Computed values

According to HSE06 on r2SCAN geometries, interstitial Ni at the core of the 90° Shockley partial dislocation with As core atoms in cubic gallium(III) arsenide (GaAs) [F-43m] (Burgers vector 1/6⟨112⟩, line along ⟨110⟩, glide plane (111), core structure: glide set, with the double-period reconstruction, one defect per 16.0 Å of line) (remark: the same calculation in r2SCAN missed its lab check in Si; includes the potential of a charged line, which depends on the cell) has a defect–dislocation binding energy at midgap EF, q = -1 at the core and q = 0 in the bulk, positive for attraction of 1.07 eV.